Calculated properties

Ta3Mo5 (Cmmm); PBEsol; volume: 16 Å³/atom